First-principles data

PdAl2 (space group Fm-3m) was studied in DFT (LDA), where its ΔEf equals -0.65 eV/atom.

Within DFT-r2SCAN, MoW (space group Amm2) (remark: doubtful) is found to have a mean density of states in a window of roughly ±0.2 eV centred on EF of 0.448 states/eV per atom.

LaAlSeS (space group Pm, monoclinic) (+0.8% biaxial strain in the (001) plane) was studied in DFT-PBEsol, where its average volume per atom equals 23.1 A^3/atom.

LiYAuAl (space group F-43m) was studied in SCAN, where its computed E_gap equals 0.35 eV.

K2InBiCl6 (space group R3, rhombohedral) (+1.12% shear strain between [11-20] and [0001]) was studied in DFT-r2SCAN (remark: without LO-TO splitting), where its highest Γ-point phonon frequency equals 242 cm^-1.

CdLa2 (space group Cmcm) was studied in DFT-r2SCAN, where its Debye temperature from elastic constants equals 168.8 K.

ordered Sn0.6Ge0.4 (space group Imm2, orthorhombic) was studied in DFT-r2SCAN, where its mean density of states in a window of roughly ±0.2 eV centred on EF equals 0.065 states/eV per atom.

In2CS (space group I-42d, tetragonal) was studied in DFT-PBEsol, where its Debye temperature from elastic constants equals 317.3 K.

Within vdW-DF3-opt2, ordered In0.5Ga0.5P0.5Sb0.25As0.25 (space group P2, monoclinic) is found to have an energy of mixing ΔE_mix (reference states: InGaPAs and InGaPSb, both in space group P2221) of 8.539 meV/atom.

KNa3C4N4 (space group Fmm2) was studied in DD-r2SCANH, where its computed E_gap equals 9.90 eV.

Within DFT-HSE06, Zr2VN3 (space group Amm2, orthorhombic) is found to have a mean density of states in a window of roughly ±0.2 eV centred on EF of 0.316 states/eV per atom.

ordered W0.25Mo0.75S1.5Te0.5 (space group P3m1, trigonal) (+1.2% biaxial strain in the (0001) plane) was studied in DFT (LDA), where its computed E_gap equals 0.26 eV.

Mn7S3Te4 (space group Imm2, orthorhombic) was studied in DFT-r2SCAN (remark: not the ground state), where its lowest ω_opt(Γ) (< 0 if imaginary) equals 28.68 cm^-1.

Within r2SCAN+D3(BJ), C2INO (space group P-1, triclinic) (at 2 GPa) is found to have a computed E_gap of 1.68 eV.

Within DFT-PBEsol, ordered ZnSe0.5Te0.5 (space group P4/mmm, tetragonal) is found to have a C13 of 42.40 GPa, a C33 of 124.4 GPa, a C44 of 27.83 GPa, a Poisson's ratio νH in the Hill approximation of 0.294, a polycrystalline P-wave velocity of 4.164 km/s and a speed of sound (shear waves, polycrystal) of 2.250 km/s.

Within SevenNet-0 (machine-learned potential), HfZrMoPd (space group P4mm) (remark: doubtful: it relaxed to a cell whose proportions differ from the given one's by over 8%) is found to have a C44 of 21.40 GPa, a Poisson's ratio νH in the Hill approximation of 0.435, a polycrystalline P-wave velocity of 4.318 km/s, a speed of sound (shear waves, polycrystal) of 1.466 km/s and a Debye temperature from elastic constants of 187.1 K.